DFT results

r²SCAN+rVV10 run on PrSbTe in #129 finished: mean linear thermal expansion at 300 K in the full quasi-harmonic approximation by r2SCAN = 12.9 10⁻⁶/K, share of the positive part of the expansion at 300 K that modes with a negative Grüneisen parameter cancel, by r2SCAN = 0.0 %, adiabatic warming under pressure at 300 K by r2SCAN with dispersion forces = 8.0 K/GPa
r²SCAN+rVV10 run on TlSe3Cl in #3 finished: energy above competing phases = 47 meV/atom
r²SCAN+rVV10 run on W2KrS4 in P-6m2 finished: holes' distance to the next band at their edge = 1.09 eV, electrons' least distance to the next band, among the states near their edge = 0.17 eV, least vertical distance from the holes' band to the next, near its edge = 0.75 eV
a symmetry test for polarity (on r²SCAN+U's structure) run on K2MnBr2F4 in #12 finished: ideal switching field = 0.0 MV/cm